Simulation summary

compound; space group; case; method; remark; binding energy (positive if they attract) [eV]
Co; Fm-3m; substitutional-interstitial Cu-C pair (Cu on the Co site), 108-site supercell, 3.04 Å apart, sharing 3 host neighbours, C beside 6 Co; PBEsol on rescaled r2SCAN geometries; not checked against measurements; 0.047